Calculated properties

Formula & Space group & Theory & Remark & Formation enthalpy [eV per atom] \\
\hline
Al₂RhFe & P4/mmm & RPA@PBEsol & doubtful: it includes the strain energy of another functional's geometry & -0.68 \\
CdNa₂GeSeS₃ & Cm & LDA & doubtful: it includes the strain energy of another functional's geometry & -0.80 \\
Ga₂Cu₄Pt₅Ni & C2/m & PBEsol & - & -0.35 \\
AuPt₂Ca₃ & P4/mmm & vdW-DF & doubtful: it includes the strain energy of another functional's geometry & -1.02 \\
ZnPt₂B & Imma & MS-PBEl & doubtful: it includes the strain energy of another functional's geometry & -0.12 \\
ZrScGe₂As₂ & P4mm & HSE06 & - & -0.73 \\
InRu₃Sc₂ & Cmmm & PET-MAD-S 1.6 (machine-learned potential) & - & -0.43 \\
In₂Sb & P6₃/mmc & rev-vdW-DF2 & - & -0.01 \\
Ag2ZnSiS2Te2 & C2 & HSE06 & - & -0.41 \\
ordered Na₀.₅Li₀.₅AgSrS₂ & Cm & BEEF-vdW & - & -1.32 \\
SnTi₂S₅Se & P3m1 & rVV10 & - & -1.04 \\
Al₂ZnTa & I4/mmm & HSE06 & doubtful: it includes the strain energy of another functional's geometry & -0.23 \\
Al₃GaN₃As & P3m1 & BEEF-vdW & - & -0.88 \\
SnSi₆C & P-42m & HSE06 & - & 0.33 \\
CoW₂ & Fmmm & LDA & - & 0.05 \\
GaLiBe₂Se₄ & I-42m & MACE-MPA-0+D3(BJ) (machine-learned potential) & - & -0.83 \\
Ba2Sr2Bi2O & I4/mmm & HSE06 & - & -1.51 \\
ordered Ca₂Mg₀.₅Zn₀.₅O₃ & C2/m & PBEsol & - & -2.67 \\
Sc3NiCu2 & P4/mmm & MS0 & doubtful: it includes the strain energy of another functional's geometry & -0.38 \\
TaPdS2 & P-6m2 & HSE06 & - & -0.92 \\
SrCa3Se8 & P2 & r²SCAN & - & -1.47 \\
BAl₂As₂Sb & Pm & r²SCAN & - & -0.24 \\
Al₂ZnCuAu₂Ti₂ & P-4m2 & r²SCAN & - & -0.34 \\
TaTiSi₄ & F222 & PBEsol & - & -0.63 \\
Zn₄AgAu₂ & R-3m & PBEsol & - & -0.16 \\
TiTa2B4 & Immm & HSE06 & - & -1.02 \\
ordered PbSe₀.₂₅Te₀.₇₅ & Cmmm & r²SCAN & - & -0.54 \\
AlPSSe₃ & P1 & r²SCAN & - & -0.54 \\
GaW₄C₂As & P-6m2 & PET-OMAD-S (machine-learned potential) & - & 0.08 \\
SrGe₄Se₅ & Immm & PET-MAD-S 1.6 (machine-learned potential) & - & -0.55 \\
ordered Zn₀.₇₅Cd₀.₂₅O & P-43m & PBEsol & - & -1.34 \\
MoTaCN & Pmn2₁ & PBEsol & - & -0.58 \\